HgBe3S2Se2 (space group Pmm2) (+1.6% biaxial strain in the (001) plane) was studied in DFT (r2SCAN), where its lattice constant a equals 3.705 Å, its lattice constant b equals 3.739 Å, its lattice constant c equals 10.75 Å, its density equals 5.015 g/cm³, its mean distance to the nearest neighbour equals 2.235 Å and its shortest distance from Se to its first shell of neighbours equals 2.237 Å.

Within DFT (r2SCAN), ordered In0.25Al0.75N (space group P3m1) is found to have a lattice constant a of 3.203 Å, a lattice constant c of 10.46 Å, a density of 4.497 g/cm³, a mean distance to the nearest neighbour of 1.909 Å, a shortest distance from N to its first shell of neighbours of 1.866 Å and a longest distance from N to its first shell of neighbours of 2.068 Å.

Within DFT (r2SCAN), ordered Sc0.5In0.25Al0.25N (space group R-3m) (-1.5% biaxial strain in the (0001) plane) is found to have a lattice constant a of 3.108 Å, a lattice constant c of 30.76 Å, a density of 5.571 g/cm³, a mean distance to the nearest neighbour of 2.181 Å, a shortest distance from N to its first shell of neighbours of 2.117 Å and a longest distance from N to its first shell of neighbours of 2.276 Å.

BaCaNi (space group P2_1/m) (+2% uniaxial strain along [100]) was studied in DFT (r2SCAN), where its lattice constant a equals 6.249 Å, its lattice constant b equals 4.166 Å, its lattice constant c equals 8.343 Å, its density equals 3.670 g/cm³, its mean distance to the nearest neighbour equals 2.811 Å and its shortest distance from Ni to its first shell of neighbours equals 2.413 Å.

Within DFT (r2SCAN), Mg5ZnO6 (space group P4/mmm) is found to have a lattice constant a of 2.978 Å, a lattice constant c of 12.63 Å, a density of 4.196 g/cm³, a mean distance to the nearest neighbour of 2.095 Å, a shortest distance from Zn to its first shell of neighbours of 2.106 Å and a longest distance from Zn to its first shell of neighbours of 2.138 Å.

RbK2Cu3As2 (space group R-3m) was studied in DFT (r2SCAN), where its lattice constant a equals 5.790 Å, its lattice constant c equals 20.70 Å, its density equals 4.179 g/cm³, its mean distance to the nearest neighbour equals 2.761 Å and its mean distance from As to its 3 nearest neighbours equals 2.337 Å.

Within DFT (r2SCAN), MgSc2O (space group R-3m) is found to have a lattice constant a of 3.229 Å, a lattice constant c of 22.91 Å, a density of 3.135 g/cm³ and a mean distance to the nearest neighbour of 2.468 Å.

Within DFT (PBEsol), WRu3Ga2 (space group P4/mmm) is found to have a lattice constant a of 3.006 Å, a lattice constant c of 9.144 Å, a density of 12.59 g/cm³, a mean distance to the nearest neighbour of 2.604 Å and a mean distance from Ga to its 14 nearest neighbours of 2.775 Å.

WAl (space group Fd-3m) was studied in DFT (r2SCAN), where its lattice constant a equals 6.220 Å, its density equals 11.64 g/cm³ and its mean distance to the nearest neighbour equals 2.693 Å.

BaSrW2O8 (space group I-4) was studied in DFT (r2SCAN), where its lattice constant a equals 5.545 Å, its lattice constant c equals 12.30 Å, its density equals 6.326 g/cm³ and its mean distance to the nearest neighbour equals 1.931 Å.

Sc3O (space group P6_322) was studied in DFT (r2SCAN), where its lattice constant a equals 5.638 Å, its lattice constant c equals 5.200 Å, its density equals 3.500 g/cm³ and its mean distance to the nearest neighbour equals 2.245 Å.

Within DFT (r2SCAN), YInSe2 (space group R-3m) is found to have a lattice constant a of 4.138 Å, a lattice constant c of 23.16 Å, a density of 5.248 g/cm³ and a mean distance to the nearest neighbour of 2.979 Å.